Calculated properties

At the HISS level, an O vacancy with 2 N in place of 2 O beside it near the interface of amorphous SiO2 on amorphous InGaZnO4 (model 2) (6.6 Å into the amorphous InGaZnO4 from interface 1) (remark: one site in one model; the glass itself may hold the carrier; the defect moves or rebonds away from this site; includes a wider rearrangement of the stack; an unsure charge correction; the same calculation in HSE06 missed its lab check) shows a thermodynamic charge-state transition energy (+4/+2) measured from the valence band top of amorphous InGaZnO4 of 2.56 eV.
At the r2SCAN meta-GGA level, V_O + 2 H near the a-Al2O3/a-InGaZnO4 interface (0.7 Å into the amorphous InGaZnO4 from interface 2) (remark: one site in one model; one charge is only metastable; the glass itself may hold the carrier; the passivant doesn't stay bonded at the defect; an unsure charge correction; its depth differs with its charge; the same calculation in HSE06 missed its lab check) shows a thermodynamic charge-state transition energy (+4/+2) measured from the valence band top of amorphous InGaZnO4 of 1.86 eV.